Calculated properties

clean (110) surface of tungsten, surface W atom (bonded to 10 W, and to 2 C of the adsorbate; 0.1 Å above the adsorbate-free surface's top heavy atom) beside intact adsorbed hexafluoroacetylacetone (enol), at a coverage of 0.88/nm² by PBEsol ΔSCF on r²SCAN+rVV10 geometries (remark: its lab check passed, but had no case like this) -> W 4f7/2 BE (vs. E_F, one-point calibration to experiment) 31.30 eV, W 4f7/2 relative binding energy (substrate line set to zero) -0.09 eV